Computed values

Task: estimate the PET-OMat-S (machine-learned potential) result for Sr3Ag2Sn2P4 in P-3m1.
Answer: compression modulus 43 GPa

Q: What does r2SCAN give for Ba2SrPbSe4 (barium strontium lead selenide) in P2/m ((001) plane strained biaxially by +1.5%)?
A: The lowest Γ-point phonon frequency excluding acoustic modes (imaginary reported as negative) is 23.92 cm⁻¹, the mean electronic dielectric constant ε∞ is 5.962 and the polarization-averaged long-wavelength refractive index is 2.442.

Task: estimate the r2SCAN+D3(BJ) result for Zn2TeCl2 in C2/m.
Answer: cell parameter a 7.300 Å, b-axis length 3.628 Å, unit-cell parameter c 9.066 Å, ρ_calc 4.589 g/cc and average distance d_avg from Te to the 6 nearest atoms 2.811 Å

Task: estimate the PBEsol result for Ni2AuZn intermetallic in C2/m.
Answer: net magnetic moment μ 0.13 μB/atom

Q: What does PBEsol give for Al3BN4 in P-43m (external pressure of 4.5 GPa)?
A: The average volume per atom is 9.1 Å³ per atom.

Q: What does LDA give for LaH2Br in R-3m?
A: The compression modulus is 40 GPa.

Q: What does r2SCAN give for In2GaAsSb2 in P-4m2 (remark: without LO-TO splitting)?
A: The top zone-centre optical mode is 218 cm⁻¹.

Q: What does r2SCAN give for TiNi2Cu intermetallic in I-4m2?
A: The electronic DOS in a window of about ±0.2 eV centered on the Fermi energy is 0.346 states/eV per atom, the avg. Fermi velocity vF is 4.431 10⁵ m/s, the direction-averaged Drude plasma frequency is 4.177 eV, the in-plane Drude plasma frequency is 4.450 eV, the direction-averaged ρλ is 13.87 10⁻¹⁶ Ω m² and the product of resistivity and electron mean free path in the ab plane is 12.54 10⁻¹⁶ Ω m².